Calculated properties

Compound & Symmetry & System & Functional & Remark & Result \\
\hline
thermal-mode ALD Ru on Ru(0001) (precursor: Ru(Me-amd)2(CO)$_{2}$, co-reactant: HCOOH) & - & doses: 10 Pa for 2 s then 100 Pa for 10 s, with 5 s purges, Me-amd: N,N'-dimethylacetamidinate & a mean-field microkinetic model on r2SCAN+rVV10//rev-vdW-DF2 (worse than guessing on published processes) & this model missed its lab check; the precursor already loosens a ligand as it lands; the model has no sink for the precursor's carbon, so any that stays limits growth; no growth of Ru, with solid C favoured; that may be false, as this functional puts deposition too far uphill & net GPC (Ru, 200 °C) 0.0097 atoms/nm² \\
breaking of the Mo-O bond in a cluster model of MoO$_{3}$, MoO$_{2}$(OH)-OMoO$_{2}$OH, on reaction with H$_{2}$PO$_{4}$⁻ in the aqueous phase & - & 3 additional explicit water molecules, 1 M etchant, pathway in which the metal first binds the incoming group & ωB97M-V/SMD//B3LYP-D4 & this method missed its lab check; includes the metal's uptake of water; the metal may hold too few waters; forms with a further bridge, which can be much lower, were left out & free energy of the product complex with respect to the isolated reactants at 25 °C -30.3 kJ mol⁻¹ \\
(110) surface of tungsten with a 2×1 superstructure of oxygen in threefold hollows at half-monolayer coverage & - & surface W atom (bonded to O and 10 W, and to Cl of the adsorbate; 1.1 Å below the adsorbate-free surface's top heavy atom; one of 2 alike) beside the adsorbed product of the step MoO2Cl2 → MoO2Cl* + Cl*, surface coverage 0.88 nm⁻² & r2SCAN on r2SCAN+rVV10 geometries & the product may have lower forms & initial-state Bader charge of W (no core hole) 0.43 e; Bader atomic charge q(W) in the core-hole final state, hole charge counted -0.12 e \\
one F atom on free-standing monolayer 1H-MoS2 with one S vacancy in the upper face & - & where it lands from below & r2SCAN+rVV10 & - & z coordinate above the sheet's mid-plane -2.96 Å; net Bader charge of fluorine -0.62 e; on-site magnetic moment of F within the PAW radius 0.01 μ_B; distance from the guest F to the nearest S atom in the sheet 1.65 Å; maximum displacement d$_{max}$ of any atom in the sheet 0.31 Å; total spin magnetic moment 1 μ_B \\
F-terminated Si(100)-(2×1) (one F per dimer atom) & - & etch step (*Si)2(*SiF)SiF + F2(g) → (*Si)2SiF2 + *SiF2 (F2 breaking the Si-Si dimer bond; doped with As; As in place of a subsurface Si, two bonds from the site), in-plane cell area of 1.18 nm² & r2SCAN+rVV10 & a state is metallic, and so sensitive to the k-mesh; for very heavy doping, and the dopant's effect is uncertain by about 0.1 eV & shorter formed Si–F bond length, final state 1.58 Å; length of the longer of the two newly formed Si-F bonds in the product 1.58 Å \\
2H-AlN & - & Mg-Mg pair (Mg$_{\mathrm{Al}}$–Mg$_{\mathrm{Al}}$), charge +1, spin 3/2, about C1 symmetry, nucleus: Mg with 4 N at 1.97 to 2.13 Å, part of the defect, 2.05 Å from the atom with the most spin & PBEsol on HSE06 geometries & not a gapped ground state in this method & C$_{Q}$(²⁵Mg) -9.98 MHz; net spin within the atom's Voronoi cell 0.035 electrons \\
rutile (TiO$_{2}$) & - & Co at the Ti position (Co$_{\mathrm{Ti}}$), overall spin moment 1 μB when the defect charge is 0, 2 μB when it is -1, metastable arrangement when it is -1 & DD-r2SCAN & the same atoms are lower as another defect; a lower electronic state was found; depends on the cell's size; such values missed their lab check & vertical PL energy, conduction band electron captured by the defect at q = 0 1.51 eV \\
gas-phase dissociative electron attachment e⁻ + ZnHPh → ZnPh⁻ + H & - & - & CCSD(T)//ωB97X-D3(BJ) & not checked against measurements & thermochemical onset at 0 K 2.20 eV \\
substitutional Al on the Mo site next to S vacancy in freestanding 2H-MoS$_{2}$ monolayer & - & - & HSE06 & may be a broken-symmetry spin state; such sites, shapes and spins missed their lab check & overall spin moment when the charge is +1 0.0 μ_B \\
polar orthorhombic HfO$_{2}$ (space group 29) with cation-site Sc at 6.25% and compensating O vacancies on 1.56% of the O sublattice & - & (001) thin film, -2% epitaxial strain, one Hf$_{30}$Sc$_{2}$O$_{63}$ SQS supercell, lowest unconstrained path found for ferroelectric switching of 32 f.u. & r2SCAN+rVV10 & - & V$_{TS}$ per cation 32.37 Å³; calculated E$_{g}$ (at the transition state) 4.02 eV \\
interstitial H near the amorphous SiO$_{2}$/β-Ga$_{2}$O$_{3}$(010) interface & - & depth of 3.4 Å in amorphous SiO$_{2}$ from interface 1, 1 O neighbor(s) in charge state +1, 1 Si neighbor(s) in charge state -1 & r²SCAN & one site in one model; its depth differs with its charge; the same calculation in HSE06 missed its lab check & effective correlation energy U for defect charge q = 0 -3.19 eV \\
aqueous Si–Ge hydrolysis (cluster: Si(GeH$_{3}$)$_{3}$-GeH$_{3}$, model for: SiGe, reagent: H2O, assisting species: NH$_{3}$) & - & with 3 extra explicit water molecules and 1 M etchant, via an associative route & ωB97M-V/C-PCM//B3LYP-D4 & this method missed its lab check & free energy of the product complex with respect to the isolated reactants at 25 °C -2.6 kJ mol⁻¹ \\
Si$_{3}$H$_{8}$* splitting into SiH$_{3}$SiH$_{2}$* and SiH$_{3}$* on the (112) facet of tetragonal WSi$_{2}$, Si-terminated, with 9.6 CO per nm² preadsorbed & - & A = 1.24 nm² & r2SCAN+rVV10//rev-vdW-DF2 & the same calculation in rev-vdW-DF2 missed its lab check on clean surfaces' barriers; the layer has a lower arrangement that the search missed; the surface itself rearranges; counts from the reactant's rearranged layer; the search may have missed a lower arrangement of the layer; may include a further rebuilding of the surface; the layer is metastable; a lower path may have been missed; no saddle, and the path may rise further & E$_{max}$ of the proposed path vs. gas-phase reactant 2.51 eV \\
amorphous Al$_{2}$O$_{3}$ film on amorphous SiO$_{2}$ & - & Al atom (bonded to 3 O at 1.72 to 1.97 Å and 1 Al at 2.57 Å; 2.6 Å from the defect's centre; 0.7 Å into the amorphous Al2O3 from the interface) at an O vacancy with added H (charge -1; 1.4 Å into the amorphous Al2O3 from the interface) in a stack & PBEsol ΔSCF on HSE06 geometries & atoms' shifts narrowly missed their lab check; one small model of the interface; includes a wider rearrangement of the stack; the frozen core made Al's shifts 12% off in test molecules & Al 2p XPS peak shift toward higher binding energy from the average position inside the amorphous Al$_{2}$O$_{3}$ before the defect is introduced -0.97 eV; initial-state contribution to the Al 2p core-level shift relative to the mean line position inside defect-free amorphous Al$_{2}$O$_{3}$ -0.61 eV; core-hole relaxation contribution to the Al 2p chemical shift vs. the defect-free a-Al$_{2}$O$_{3}$ interior average -0.36 eV \\
α-Ga$_{2}$O$_{3}$ (R-3c) doped with Mo on 3.12% of the Ga sites (1.3×10²¹ cm⁻³) & - & neutral dopants in a periodic supercell, undoped r2SCAN lattice parameters, without SOC & LAK on r2SCAN geometries & not checked against measurements & cell volume times rms matrix element of the dopant potential between conduction states separated by 0.70 Å⁻¹ and lying 1.31 eV from the band edge 45 eV Å³ \\
β-Si$_{3}$N$_{4}$(0001) (F: 6.0 nm⁻², NH: 6.0 nm⁻²) & - & etch step (*N)2SiF2 + HCl(g) → (*N)SiClF2 + *NH (HCl breaking the Si-N back bond; once the site has reacted with 1 HF; the site also has a dative bond to *NH2), in-plane cell area of 1.50 nm² & r2SCAN+rVV10 & other bonds change too; charges from the smooth valence density & sum of the Bader charges of the atoms from the gas phase (products adsorbed) -0.28 e \\
Co monomer on Al(111) with a quarter of the first-layer atoms replaced by Ir & - & - & transition-state theory on r2SCAN+rVV10 & not checked against measurements; the search for paths was incomplete; a lower site may have been missed; the adatom is metastable, as it's lower once it enters or rearranges the surface; a saddle lies slightly off the traced path; the added element's arrangement is assumed; the prefactor is assumed, and may be tenfold off; only a scale, as the barrier is under 3 kT & rate per path of the adatom exchange mechanism with a surface-layer atom at 25 °C 1e+12 s⁻¹; rate per path of the adatom exchange mechanism with a surface-layer atom at 100 °C 1.8e+12 s⁻¹; rate per path of the adatom exchange mechanism with a surface-layer atom at 250 °C 3.8e+12 s⁻¹; rate per path of the adatom exchange mechanism with a surface-layer atom at 400 °C 6.2e+12 s⁻¹ \\
O adatom on Ir(111) precovered with 3.9 CO per nm² & - & A = 1.03 nm² & rev-vdW-DF2 & - & net atoms-in-molecules (AIM) charge of the adsorbate -0.78 e; ΔWF on adsorption 0.05 eV; highest harmonic wavenumber of the adsorbate 488 cm⁻¹ \\
the product complex of the gas-phase protolysis Ti(CH3CH(CH3)O)4 + CH3OH → Ti(CH3CH(CH3)O)3(CH3O) + CH3CH(CH3)OH & - & singlet & PBE0-D3(BJ)//ωB97X-D3(BJ) & not checked against measurements & H − H(separated reactants) at 298 K -34.0 kJ mol⁻¹ \\
solid Lu(C13H28N3)(C5H5)2 (C13H28N3 has SMILES CC(C)N=C([N-]C(C)C)N(C(C)C)C(C)C) & - & molecular crystal, space group P21/c, 4 formula units per primitive cell, hypothetical packing copied from the Y analogue & rev-vdW-DF2 & - & ρ$_{calc}$ 1.590 g/cm^3; length of the crystallographic unique axis 29.415 Å \\
monoclinic Hf$_{0.25}$Zr$_{0.75}$O$_{2}$, space group P21/c, doped with scandium (12.5% of cation sites) and containing 3.12% compensating oxygen vacancies & - & stress-free, Zr$_{21}$Hf$_{7}$Sc$_{4}$O$_{62}$ SQS supercell, one configuration & r2SCAN+rVV10 & - & mean Z* of Sc 3.90 e; mean Z* of Zr 5.21 e; mean Z* of Hf 5.13 e; mean Z* of O -2.59 e \\
Si0.5Ge0.5(100)-(2×1), with one F on each dimer atom & - & etch step (*Si)GeF3 + HF(g) → *SiH + GeF4(g) (HF breaking the last Ge-Si back bond; once the site has reacted with 2 F2), at the Ge that starts bonded to F at 1.70, F at 1.76, F at 1.76, F at 2.27 and Si at 2.37 Å, whose 2.37 Å bond breaks, 1.22 nm² cell & r2SCAN+rVV10 & may include the relief of strain in an etched pit; one random arrangement of the alloy; other bonds change too & ZPE correction to the reaction energy (separated reactants → separated products) 0.00 eV \\
gaseous Mn(EtCp)2 & - & name: bis(ethylcyclopentadienyl)manganese & binary-encounter-Bethe (BEB) theory on G0W0 levels//ωB97X-D3(BJ) & not checked against measurements; a ground state's spin is unsure & ⟨σ$_{ion}$ v⟩ for Maxwellian electrons at kT_e = 2 eV 2.1e-15 m³/s; ⟨σ$_{ion}$ v⟩ for Maxwellian electrons at kT_e = 3 eV 1.2e-14 m³/s; ⟨σ$_{ion}$ v⟩ for Maxwellian electrons at kT_e = 5 eV 6.5e-14 m³/s; ⟨σ$_{ion}$ v⟩ for Maxwellian electrons at kT_e = 10 eV 3e-13 m³/s \\
[Fe(NO$_{3}$)$_{2}$(H$_{2}$O)$_{3}$] dissolved in water & - & pentagonal bipyramidal, quintet, ligand bound by 4 O; ligand, in any protonation state: nitrate & ωB97M-V/SMD//B3LYP-D4 with no outer waters & - & HOMO energy level (E$_{HOMO}$) -8.827 eV; LUMO energy (may be a diffuse state) 0.495 eV; ΔE$_{solv}$ (continuum model) -155.2 kJ mol⁻¹; dipole magnitude 13.19 D \\
reaction Rh(hfac)(CO)2* → Rh(CO)2* + hfac* on Rh(111) precovered with 15.9 Zn per nm² & - & 1.57 nm² cell, hfac: hexafluoroacetylacetonate & rev-vdW-DF2 & this method missed its lab check on clean surfaces' barriers & energy barrier for the surface reaction from the adsorbed initial state 0.43 eV; energy of the activated complex relative to the reactant in the gas phase -0.52 eV; transition-state energy relative to that on the clean surface, both referenced to the gas phase 2.00 eV \\
Ge-I & - & C-As pair (C$_{\mathrm{Ge}}$–As$_{\mathrm{Ge}}$), M$_{tot}$ = 1 μ_B at q = 0, M$_{tot}$ = 0 μ_B at q = -1 & HISS + one-dimensional multiphonon theory with HSE06 coupling & the pair isn't bound at some charges; such values missed their lab check badly, and real capture can be far faster & direct MPE electron capture cross section at 300 K (initial charge 0) 1.5e-14 cm² \\
unmodified ZrO$_{2}$(001) in the monoclinic phase & - & ordered monolayer of the thiol C6H6S (R-SH → RS* + H*, R = phenyl, H* on a surface anion), surface density 3.73 molecules per nm², 1 in each cell & rev-vdW-DF2 & - & average number of bonds between adsorbate and surface, N$_{b}$ 2 per molecule; mean S_ads–Zr_surf bond length 2.87 Å \\
hexagonal TiB$_{2}$ & P6/mmm & Cl interstitial migration & r2SCAN+rVV10 on rescaled r2SCAN geometries & not checked against measurements; the barrier for three-dimensional diffusion is at rougher settings; one hop wasn't confirmed by a DFT saddle, so a barrier may be higher & E$_{m}$ (3D diffusion, without ZPE) 2.20 eV; ZPE-corrected 3D migration barrier (ZPE from r2SCAN) 2.18 eV \\
Y,Gd-codoped polar orthorhombic (Pca2_1) ZrO$_{2}$ with Y on 3.12% and Gd on 3.12% of the cation sites and compensating vacancies on 1.56% of the O sites & - & unstressed, one Zr$_{30}$YGdO$_{63}$ special quasi-random structure, single-domain, long axis labelled 1, positive 3 along the polarization relative to the fluorite parent phase & PBEsol & not checked against measurements & piezoelectric modulus e$_{33}$ -1.46 C/m²; piezoelectric modulus e$_{31}$ -1.19 C/m²; piezoelectric modulus e$_{32}$ -1.70 C/m²; piezoelectric modulus e$_{15}$ -0.19 C/m²; piezoelectric modulus e$_{24}$ 0.74 C/m² \\
the gas-phase ligand exchange Ga(CH3)3 + Al(N(CH3)2)3 → Ga(N(CH3)2)(CH3)2 + Al(N(CH3)2)2(CH3) & - & - & PW6B95-D3(BJ)//ωB97X-D3(BJ) & not checked against measurements & ΔH$_{r}$(T = 298 K) 13.9 kJ mol⁻¹ \\
the transition state of the gas-phase protolysis MoO2(CH3O)Br + CH3OH → MoO2(CH3O)2 + HBr & - & singlet path & ωB97X-D3(BJ) & - & Mo···Br separation in the bond undergoing cleavage 3.14 Å; MBO of the breaking Mo–Br bond 0.31; H···O separation in the bond undergoing cleavage 1.31 Å; MBO of the breaking H–O bond 0.29; forming Mo–O bond length 1.97 Å; MBO of the forming Mo–O bond 0.61 \\
low-density a-InGaZnO$_{4}$ model with ρ = 4.75 g·cm⁻³ & - & O atom (bonded to 1 Ga and 2 Zn; 3.96 Å from the defect) at an O vacancy with one H 4.1 Å away (charge +1; as H on metal; the missing O was bonded to 2 Ga and 1 Zn; the metals nearest to the vacant site are Zn at 2.0 Å, Ga at 2.5 Å, Ga at 3.3 Å, In at 3.6 Å and In at 3.7 Å) & LAK on r2SCAN geometries & such values missed their lab check; a learned potential made the glass; includes a lasting rearrangement of the glass & ¹⁷O C_Q 4.51 MHz \\